formula	space group	case	method	remark	work function [eV]
FeI2	P-3m1	sheet, 3 layers	DFT (LDA)	-	5.22
NbSiC<sub>2</sub>	R3m	(11-20) surface, 9.6-Å-thick slab	DFT (r2SCAN)	-	3.94
delta-AuSn	-	(10-10) surface, 7.6-Å-thick slab	DFT (PBE)	-	4.17
Ag2Ni3Sn2	C2/m	(001) surface, 10.2 Å film	DFT (r2SCAN)	-	4.27
1T-TiSe<sub>2</sub>	P-3m1	2D slab, 2 monolayers	PBE+D3(BJ)	-	5.34
HfWO<sub>4</sub>	Cmmm	(010) surface, 10.4-Å-thick slab	DFT (r2SCAN)	-	3.28
Sc<sub>2</sub>InN<sub>3</sub>	C2/m	(100) surface, 4.7-Å-thick slab	DFT (LDA)	-	4.57
Ni<sub>2</sub>AsSb	P-6m2	(11-20) surface, 5.6-Å-thick slab	DFT (PBEsol)	-	4.73
FeB-type TiSi	Pnma	(010) surface, 5.5 Å film	DFT (PBE)	-	4.10
Pd4Se	P-421c	(001) surface, 5.6 Å film	DFT (r2SCAN)	-	4.99
epsilon-FeSi	-	(001) surface, 11.1-Å-thick slab	DFT (PBEsol)	doubtful	4.56
TiTaC<sub>2</sub>	P4/mmm	(110) surface, 8.8-Å-thick slab	DFT (r2SCAN)	-	3.79
PtNi<sub>3</sub>	C2/m	(001) surface, 8.5-Å-thick slab	DFT (PBE)	-	5.23
CuBiOTe	P4/nmm	(100) surface, 6.1-Å-thick slab	DFT (PBE)	doubtful	3.64
PtPdGe<sub>2</sub>	Pmc2<sub>1</sub>	(010) surface, 6.2-Å-thick slab	DFT (PBEsol)	-	4.92
RuNiSi2	P21	(100) surface, 9.1 Å film	optB88-vdW	-	4.47